transition-state theory on r²SCAN+rVV10 gives the reaction Ir(acac)3 → IrC5H7O2* + C5H7O2* + C5H7O2* (in which further bonds part too; Ir(acac)3 = tris(acetylacetonato)iridium) on bare (100) face of TiN (cell footprint 1.78 nm², gas pressure set to 10 Pa) (remark: this method missed its lab check on sticking probabilities; a structure isn't fully relaxed; other bonds change too; the adsorbed molecule has a nearly broken bond) a log10(r_net / s⁻¹) per site at 150 °C, competing reactions neglected of 4.1, a log10(r_net / s⁻¹) per site at 250 °C, competing reactions neglected of 4.0, a log10(r_net / s⁻¹) per site at 350 °C, competing reactions neglected of 4.0 and a log10(r_net / s⁻¹) per site at 450 °C, competing reactions neglected of 3.9.
transition-state theory on rev-vdW-DF2//r²SCAN+rVV10 predicts that the reaction Hf(NO3)4 → HfN4O12* (with its ring open) at a full inhibitor layer of aniline (bound by aniline → C6H6N* + ½ H2; 2.7 per nm²), less one molecule per cell, on bare tungsten(110) (cell footprint 1.48 nm², gas pressure set to 10 Pa) (remark: not checked against measurements; an upper limit; other bonds change too; with estimated vibrations) has a log10(r_net / s⁻¹) per site at 150 °C, competing reactions neglected of 4.1, a log10(r_net / s⁻¹) per site at 250 °C, competing reactions neglected of 4.0 and a log10(r_net / s⁻¹) per site at 350 °C, competing reactions neglected of 4.0.
transition-state theory on optB88-vdW//r²SCAN+rVV10 predicts that the reaction [C2H6N]* + Ru(EtCp)2 → EtCp* + [C2H6N]Ru(EtCp) (Ru(EtCp)2 = bis(ethylcyclopentadienyl)ruthenium) at a full inhibitor layer of (dimethylamino)trimethylsilane (bound by SiMe3(NMe2) → SiC3H9* + C2H6N*; 1.1 per nm²) on Ru(0001) + (2×2)-O_hcp at θ = 1/4 (cell footprint 1.76 nm², gas pressure set to 10 Pa) (remark: not checked against measurements; a lower path may exist; a structure isn't fully relaxed; from a constrained structure, not a true saddle; with estimated vibrations) has a log10(r_net / s⁻¹) per site at 150 °C, competing reactions neglected of -29.5, a log10(r_net / s⁻¹) per site at 250 °C, competing reactions neglected of -23.2 and a log10(r_net / s⁻¹) per site at 350 °C, competing reactions neglected of -19.0.
transition-state theory on rev-vdW-DF2//r²SCAN+rVV10 predicts that the reaction Ru(EtCp)2 → C14H17Ru* + H* (by C-H scission; Ru(EtCp)2 = bis(ethylcyclopentadienyl)ruthenium) at a full inhibitor layer of butanethiol (bound by BuSH → C4H9S* + ½ H2; 5.9 per nm²), less one molecule per cell, on bare Cu(100) (1.01 nm² cell, gas at 10 Pa) (remark: not checked against measurements; a higher saddle may lie on the way; a surface atom is drawn up, over an unknown barrier; assumes that the H is carried off; crowded by its periodic images; the reference layer relaxed to a lower form; with estimated vibrations) has a log10(r_net / s⁻¹) per site at 150 °C, competing reactions neglected of -22.2, a log10(r_net / s⁻¹) per site at 250 °C, competing reactions neglected of -18.1 and a log10(r_net / s⁻¹) per site at 350 °C, competing reactions neglected of -15.3.
transition-state theory on ωB97M-V//r²SCAN+rVV10 gives the reaction Si3H8 → SiH2(SiH3)* + SiH3* on amorphous HfO₂ with 6.7 OH/nm² (cell footprint 1.19 nm², gas pressure set to 10 Pa) (remark: r2SCAN+rVV10 missed its lab check on sticking probabilities; a higher saddle may lie on the way; a lower path may exist; one patch of a glass that a learned potential made; other bonds change too; the product can fall back, so it assumes a further step that takes 1 s; with estimated vibrations) a log10(r_net / s⁻¹) per site at 150 °C, competing reactions neglected of -7.9, a log10(r_net / s⁻¹) per site at 250 °C, competing reactions neglected of -9.3, a log10(r_net / s⁻¹) per site at 350 °C, competing reactions neglected of -10.2 and a log10(r_net / s⁻¹) per site at 450 °C, competing reactions neglected of -10.8.
transition-state theory on rev-vdW-DF2//r²SCAN+rVV10 gives the reaction [C7H5O2]* + MoCl5 → Cl* + [C7H5O2]MoCl4* at a full inhibitor layer of benzoic acid (bound by PhCOOH + OH* → C7H5O2* + H2O; 4.5 per nm²) on amorphous Al₂O₃ with 7.2 OH/nm² (cell footprint 1.11 nm², gas pressure set to 10 Pa) (remark: not checked against measurements; from a constrained structure, not a true saddle; one patch of a glass that a learned potential made; the final products' energy is unknown; the slab has a lower form; with estimated vibrations) a log10(r_net / s⁻¹) per site at 250 °C, competing reactions neglected of -37.6, a log10(r_net / s⁻¹) per site at 400 °C, competing reactions neglected of -29.7 and a log10(r_net / s⁻¹) per site at 550 °C, competing reactions neglected of -24.7.
transition-state theory on HSE06-D3(BJ)//r²SCAN+rVV10 gives the reaction CoCp(CO)2 → Co(C5H5)(CO)* + CO (CoCp(CO)2 = dicarbonyl(cyclopentadienyl)cobalt) at a full inhibitor layer of acetic acid (bound by AcOH + OH* → C2H3O2* + H2O; 0.7 per nm²) on methylated amorphous SiO2 (a model of SiOCH), with 2.8 Si-CH3 and 1.4 OH per nm² (1.45 nm² cell, gas at 10 Pa) (remark: not checked against measurements; its electronic state is in doubt; one patch of a glass that a learned potential made; the slab may have a lower form; with estimated vibrations) a log10(r_net / s⁻¹) per site at 150 °C, competing reactions neglected of -14.2, a log10(r_net / s⁻¹) per site at 250 °C, competing reactions neglected of -11.6 and a log10(r_net / s⁻¹) per site at 350 °C, competing reactions neglected of -9.8.
transition-state theory on r²SCAN+rVV10 predicts that the reaction Ru(acac)2(CO)2 → RuC12H14O6* (in which the surface's O-H bond parts; Ru(acac)2(CO)2 = bis(acetylacetonato)dicarbonylruthenium) on model of the native oxide film on cobalt, wurtzite CoO(0001) with bridging OH at a surface density of 5.7 nm⁻² (cell footprint 1.40 nm², gas pressure set to 10 Pa) (remark: this method missed its lab check on sticking probabilities; a lower, reacted state exists; the product can fall back, so it assumes a further step that takes 1 s) has a log10(r_net / s⁻¹) per site at 150 °C, competing reactions neglected of -2.5, a log10(r_net / s⁻¹) per site at 250 °C, competing reactions neglected of -3.3, a log10(r_net / s⁻¹) per site at 350 °C, competing reactions neglected of -5.3 and a log10(r_net / s⁻¹) per site at 450 °C, competing reactions neglected of -6.9.
transition-state theory on ωB97M-V//r²SCAN+rVV10 predicts that the reaction HfCl4 → HfCl3* + Cl* at a full inhibitor layer of aniline (bound by aniline + OH* → C6H6N* + H2O; 3.3 per nm²), less one molecule per cell, on hexagonal La₂O₃(0001) surface with a hydroxyl density of 10.0 OH/nm² (cell footprint 1.20 nm², gas pressure set to 10 Pa) (remark: not checked against measurements; from a constrained structure, not a true saddle; other bonds change too; the inhibitors move aside, over an unknown barrier; the slab has a lower form; the surface has many forms, and lower ones may exist; with estimated vibrations) has a log10(r_net / s⁻¹) per site at 150 °C, competing reactions neglected of 4.2, a log10(r_net / s⁻¹) per site at 250 °C, competing reactions neglected of 4.1 and a log10(r_net / s⁻¹) per site at 350 °C, competing reactions neglected of 4.1.